GeSe$_2$ (amorphous), one CH4 molecule, at one cell's lowest site, centred 3.61 Å from the nearest atom of the undisturbed glass, closest contact H to Se 3.09 Å / rev-vdW-DF2 on r2SCAN+rVV10 geometries (remark: not checked against measurements; a learned potential made the glass) / solution energy (from the free gas, negative if bound): -0.30 eV
hydrolysis of the Si–N bond in the silicon nitride cluster model SiF$_3$-N(SiH$_3$)$_2$ by water in aqueous solution, 4 further explicit waters, in pure water, associative path / ωB97M-V/C-PCM//B3LYP-D4 (remark: this method missed its lab check; no saddle was found, so a constrained structure stands in for it) / Gibbs energy of the first transition state relative to the separated reactants (Si-O forms, 25 °C): 41.4 kJ/mol